Simulation summary

When threefold-coordinated Ge atom bonded to two Ge and one O, close to the HfO₂/Ge(001) interface (0.4 Å into the Ge from interface 2, the lower (001) face of Ge against HfO2, total charge 0, reaction: Ge• + H2O → Ge-OH + H) is calculated with r2SCAN+rVV10 (remark: one path at one site in one model; the released atom ends up bonded, not free; may include a change elsewhere in the stack; not checked against measurements), the EFS relative to neutral DB + H₂O(g) is 0.25 eV.